Computed values

PBE0-D3(BJ)//ωB97X-D3(BJ) run on gaseous CH2FCH2F, name: 1,2-difluoroethane finished: first vertical ionization energy = 12.13 eV, AIE = 11.15 eV